Simulation summary

Crystal & Space group & System & Theory & Remark & Result \\
\hline
beta-Si3N4 & P63/m & interstitial Ta, charge +2, spin 3/2, about S6 symmetry, nucleus: Si with 4 N at 1.73 to 1.74 Å, 5.76 Å from the atom with the most spin, mean of 6 alike & HSE06 & the isotropic part lacks core polarization & Si-29 contact hyperfine constant -0.32 MHz; silicon-29 dipolar hyperfine coupling constant (A∥ − A_iso)/2 -0.10 MHz \\
an isolated pair of neutral Fe and Lu atoms & - & lowest electronic state found, spin-unrestricted & scalar-relativistic r²SCAN & - & ⟨S**2⟩ at r = 0.3 Å 3.76; ⟨S**2⟩ at r = 0.35 Å 3.76; ⟨S**2⟩ at r = 0.4 Å 3.75; ⟨S**2⟩ at r = 0.45 Å 0.77; ⟨S**2⟩ at r = 0.5 Å 0.76; ⟨S**2⟩ at r = 0.6 Å 0.75 \\
interstitial H near the interface of monoclinic HfO2(001) on amorphous SiO2 & - & 4.7 Å into the monoclinic HfO2 from interface 1, bonded to 1 O at charge +1, bonded to 3 Hf at charge -1, Fermi level at the VBM of monoclinic HfO2, against H2 molecules & HSE06 & one site in one model; not checked against measurements & formation energy, charge state +1 -2.65 eV; formation energy, charge state -1 5.42 eV \\
adsorbate-free Ru(0001) & - & band of the Mo-Cl stretch of Cl bonded to Mo (one mode per cell) at the reacting site after the step MoO2Cl2 → MoOCl2* + O*, 1.0 nm² supercell & r²SCAN+rVV10 & such values missed their lab check in r2SCAN+rVV10; the product may have lower forms & harmonic frequency 398 1/cm \\
reaction iPr-amd* → CH3CH(CH2)NC(CH3)NCH(CH3)CH3* + H* on Co/Si-terminated CoSi(100) & - & iPr-amd: N,N'-diisopropylacetamidinate & rev-vdW-DF2 & this method missed its lab check & reaction barrier measured from the adsorbed reactant 0.58 eV \\
OH/H-terminated Si(100)-(2×1) (one of each per dimer, all OH on the same side of the dimer row) & - & Cl atom (bonded to Si of the surface; one of 2 alike) of reacted Cl2 (split into 2 × Cl (on Si)), surface coverage 0.85 nm⁻² & HSE06 ΔSCF on r²SCAN+rVV10 geometries & not checked against measurements; other products may be lower & Cl 2p3/2 XPS chemical shift referenced to the Cl-bonded Cl atom of gas-phase Cl2 -4.11 eV \\
gaseous SnCl3(NiPr2) & - & name: trichloro(diisopropylamido)tin & ωB97M-V without VV10//ωB97X-D3(BJ) & not checked against measurements & average static electronic dipole polarizability 23.7 Å^3 \\
O-site vacancy in 2:1 Ga:Zn amorphous oxide (cation atomic ratio) & - & 168-atom supercell, sample 4 & HSE06 + transition-state theory with r²SCAN prefactors & a learned potential made the glass; not checked against measurements & common logarithm of the defect's diffusion coefficient in cm² s⁻¹, charge state +2, 100 °C -20.5; common logarithm of the defect's diffusion coefficient in cm² s⁻¹, charge state +2, 200 °C -16.6; common logarithm of the defect's diffusion coefficient in cm² s⁻¹, charge state +2, 300 °C -14.0; common logarithm of the defect's diffusion coefficient in cm² s⁻¹, charge state +2, 400 °C -12.2 \\
clean (100) facet of the cubic polymorph of TaN (distorted structure) & - & C atom (in CF2; bonded to 2 F, and to Ta of the surface) of reacted CF4 (split into CF2 (on Ta) and 2 × F (on Ta)), surface coverage 0.65 nm⁻² & r²SCAN ΔSCF on r²SCAN+rVV10 geometries & its lab check passed, but had no case like this; the thin slab distorts; the surface is metastable, as it has a lower form; the slab is probably too thin, so it may be 0.4 eV off; other products may be lower & C 1s XPS peak position on a Fermi-referenced binding-energy scale calibrated with one measured line 286.04 eV \\
hydrogenated amorphous SiCN with 39 atomic percent hydrogen (simulated as Si36N22C28H54) & - & reaction Si-N + CH3OH → Si-OCH3 + H-N of one molecule with one Si-N bond, at one 1.72 Å bond picked as typical, with the attacked Si bonded to 2 N and 2 C, and the leaving N to 3 Si at angles of 113° and 121° to the bond, with the molecule beside it, before it reacts & r²SCAN+rVV10 & the glass is a bond-switching model & distance between the attacked Si and the leaving N 1.72 Å; distance of the molecule's oxygen atom from the attacked silicon atom 5.50 Å; interatomic distance between the reacting molecule's O and the migrating H 0.97 Å; d(N_leaving–H_transferred) 5.65 Å \\
α-cristobalite SiO2(101) surface with 4.9 single silanols/nm² & - & etch step (*O)2SiF2 + CH3F(g) → (*O)SiF3 + *OCH3 (CH3F breaking the Si-O back bond; once the site has reacted with 1 HF), 1.63 nm² supercell & HSE06-D3(BJ)//r²SCAN+rVV10 & - & computed band gap of the thin slab before the reaction step, including surface states 7.72 eV; highest occupied orbital energy of the initial slab on the absolute vacuum scale -9.16 eV; lowest unoccupied orbital energy of the initial slab on the absolute vacuum scale -1.44 eV; computed Eg of the thin slab at the TS, surface states included 3.96 eV; computed thin-slab energy gap with the products still on the surface, taking surface states into account 7.46 eV \\
neutral Mg atom interacting with a neutral Y atom in vacuum & - & most stable electronic state found within the spin-unrestricted approach & scalar-relativistic ωB97M-V & unlike r2SCAN's & net number of unpaired spins at a separation of 2.8 Å 1 \\
amorphous In-Ga oxide (In:Ga = 1:1) & - & 36 In atoms, defect-free, quenched sample 2 & r²SCAN & not checked against measurements; a learned potential made the glass & std dev of initial-state ΔBE(In 1s) over atomic sites 0.31 eV; most negative deviation of the initial-state indium 1s binding energy from its mean -0.60 eV; maximum initial-state In 1s binding-energy shift relative to the mean over these atoms 0.64 eV \\
H2O* + Cl* → HCl* + OH* on the Si-terminated IrSi(011) surface (b < a < c) & - & - & rev-vdW-DF2 & not checked against measurements & surface reaction energy ΔE, each adsorbate in its own cell 0.51 eV \\
(-111) face of β-ZrF4 & - & reaction Zr* + 4 F* + 2 pyridine(g) → Zr vacancy + ZrF4(py)2(g) (py = pyridine) at a top Zr atom (originally bonded to 6 F), surface unit cell of 1.80 nm² & r²SCAN+rVV10 & not checked against measurements & overall ΔE per removed atom 0.59 eV \\
Ti(OMe)4 adsorbed on bare Ge(100), with buckled dimers (p(2×2)) & - & adsorbed without dissociation, 0.78/nm² & rev-vdW-DF2//r²SCAN+rVV10 & the same calculation in r2SCAN+rVV10 missed its lab check; counts from the monomer, though the vapour can be largely dimers & E_ads (negative for stable adsorption) -1.09 eV \\
gas-phase reaction InF3 + H2S → InF2(SH) + HF & - & - & PBE0-D3(BJ) & not checked against measurements & ΔH(298 K) of reaction -55.7 kJ mol⁻¹; reaction entropy change at 298 K, 1 bar 2 J/(mol K) \\
amorphous In-Ga-Zn oxide (In:Ga:Zn = 1:3:6) & - & O atom (neighbours Zn at 1.90 Å (which has 3 O), Zn at 1.93 Å (3 O), Zn at 1.99 Å (4 O), Zn at 2.08 Å (4 O); H at 2.29 Å; 1.85 Å from the defect) at an O vacancy holding one H (charge 0; as H on metal; the missing O was bonded to 1 Ga and 3 Zn; nearest metals Zn at 1.6 Å, Zn at 1.7 Å, Zn at 1.8 Å, Zn at 3.5 Å and Zn at 3.5 Å) & HSE06 on r²SCAN geometries & a learned potential made the glass; this form is never the stable one in HSE06 & s-projected atomic spin population (PAW sphere) 0.006 electrons; p contribution to the atom's net spin in its projector augmented-wave (PAW) sphere 0.101 electrons \\
reaction of water with Si(SiH3)3-F (a cluster model for silicon previously etched with a halogen) that breaks the Si-F bond in aqueous solution & - & associative pathway in pure water, 6 extra explicit H2O & ωB97M-V/C-PCM//B3LYP-D4 & this method missed its lab check & Gibbs free energy barrier at 25 °C (largest rise from the reactants or any preceding minimum) 70.6 kJ mol⁻¹; per-bond log10 TST rate (rate in s⁻¹) in water alone at T = 25 °C 0.4 \\
free-standing InSe monolayer with an N adatom & - & - & HSE06 & the same atoms are lower as another defect; such sites, shapes and spins missed their lab check & total spin magnetisation (q = +1) 2 Bohr magnetons; d(N–Se) to the nearest neighbour at q = +1 1.71 Å; atomic charge of N by Bader partitioning, total charge +1 -0.90 e; total spin magnetisation (q = 0) 1 Bohr magnetons; d(N–Se) to the nearest neighbour at q = 0 1.79 Å; Δz of N above the outermost atomic plane (q = 0) 0.52 Å \\
the gas-phase reaction SiCl(CH3)3 + Si(NH2)4 → Si(CH3)3(NH2) + SiCl(NH2)3 & - & second reactant: a molecular model of an amino group; surface modeled: silicon nitride & r²SCAN-D4//ωB97X-D3(BJ) & not checked against measurements & 298 K enthalpy of the transition structure for elementary step 1 of 2 on the singlet PES relative to infinitely separated reactants 73.4 kJ mol⁻¹ \\
polar orthorhombic (Pca21) HfO2 with Ca on 3.12% of the cation sites and compensating vacancies on 1.56% of the O sites & - & (001) film at -1% biaxial strain, one quasi-random Hf31CaO63 cell, lowest unconstrained path found for polarization reversal in 32 formula units & LDA & not checked against measurements; the path passes a structure below both polar states & ferroelectric switching barrier 33.3 meV per formula unit \\
polar orthorhombic (Pca21) ZrO2 with Ca on 3.12% of the cation sites and compensating vacancies on 1.56% of the O sites & - & (111) film at +1% biaxial strain, one quasi-random Zr31CaO63 cell & HSE06 on r²SCAN+rVV10 geometries & not checked against measurements & computed VBM–CBM gap (counting any defect levels) 5.01 eV \\
gaseous Mo(OH)⁺ & - & quintet, cation of: hydroxomolybdenum & ωB97X-D3(BJ) & - & zero-point energy 0.322 eV \\
aqueous [Cd(HO2)3(H2O)2]⁻ & - & trigonal bipyramidal, singlet, ligand bound by 3 O, protonated at O ×3; ligand, in any protonation state: peroxide & ωB97M-V/SMD//B3LYP-D4 with 12 explicit outer waters & - & total intrinsic atomic orbital (IAO) charge on the outer waters -0.35 e \\
4H-SiC(0001), with one OH on each top Si atom & - & reaction O-H* + RuO4 → O-RuO3(OH)*, 0.98 nm² cell, gas at 10 Pa & transition-state theory on HSE06-D3(BJ)//r²SCAN+rVV10 & r2SCAN+rVV10 missed its lab check on sticking probabilities; a higher saddle may lie on the way; an electron probably moves on adsorption; on the hexagonally stacked one of this polytype's two terraces; the path was followed in a higher electronic state & Arrhenius activation energy at 250 °C, relative to the adsorbed state 1.53 eV; log10 of the surface reaction rate constant relative to the adsorbed state, k in s⁻¹, T = 250 °C -3.1; base-10 logarithm of the per-site forward rate in s⁻¹ at 250 °C, assuming no reverse reaction -11.2 \\
HfO2 (amorphous) & - & one H2 molecule, diffusion bottleneck of a single cell, in an Hf4O4 ring, centered 1.61 Å from the closest atom of the guest-free glass, closest contact d(H–O) = 1.82 Å & r²SCAN on r²SCAN+rVV10 geometries & not checked against measurements; a learned potential made the glass; for the intact gas, which may also react with the glass & bottleneck energy of the easiest permeation path through the glass, relative to the permeant in vacuum 2.06 eV; percolation barrier for diffusion through the glass, measured from the deepest site 1.82 eV \\
a-In2O3 & - & O atom (bonded to 4 In; 3.74 Å from the defect) at interstitial H (charge -1; as a hydroxyl; nearest metals In at 2.3 Å, In at 2.6 Å, In at 2.7 Å, In at 2.8 Å and In at 3.0 Å) & LAK on r²SCAN geometries & such values missed their lab check; a learned potential made the glass; it may ionize in a larger cell; metals trap two of the electrons, and in HSE06 such forms are almost never as stable as charge +1; includes a lasting rearrangement of the glass & electric quadrupole coupling constant C_Q of the O-17 nucleus 1.82 MHz \\
interstitial H in amorphous Ga-Zn oxide (Ga:Zn = 1:1) & - & 162-atom sample no. 5, Fermi level at the conduction band minimum, against ½H2 & r²SCAN & a learned potential made the glass; not checked against measurements & defect formation energy at the lowest-energy site, q = +1 -0.56 eV; E_form at the most stable site (q = -1, hydride only for q = -1) 0.38 eV; E_form at the most stable site (OH beside 2 trapped e⁻, q = -1) 0.15 eV \\
W on Au(100) in pseudomorphic registry & - & 3 monolayers & r²SCAN+rVV10 & - & surface work function 4.62 eV; d_min(first layer–Au_sub) 2.83 Å; Bader charge q per atom, first atomic layer 0.40 e; size of the outermost atomic layer's Hirshfeld spin moment, per atom 0.00 Bohr magnetons; surface-layer d-band centre with respect to the Fermi level -0.01 eV \\
wurtzite Al0.75Sc0.25N with 2.08% In on the cation sublattice & - & fully relaxed Al35Sc12InN48 supercell, one special quasi-random structure & LDA & not checked against measurements & cell length a 3.207 Å; unit-cell dimension along the c axis 4.970 Å \\
amorphous In-Zn-O with In:Zn = 5:1 & - & In atom (neighbours O at 2.10, 2.15, 2.18 and 2.19 Å; nearest metal In at 3.15 Å; 2.02 Å from the defect) with the most spin in its sphere at an O vacancy (charge +1; the missing O was bonded to 3 In; nearest metals In at 2.0 Å, In at 2.0 Å, In at 2.3 Å, Zn at 3.4 Å and Zn at 3.5 Å) & LAK on r²SCAN geometries & not checked against measurements; a learned potential made the glass; it may ionize in a larger cell; the isotropic part lacks core polarization; this form is never the stable one in HSE06 & isotropic hyperfine parameter a for In-115 2920 MHz; ¹¹⁵In hyperfine interaction along the principal axis of weakest coupling 2850 MHz; principal value of A(¹¹⁵In) with the second-largest magnitude 2855 MHz; largest-magnitude principal value of the ¹¹⁵In hyperfine tensor 3056 MHz \\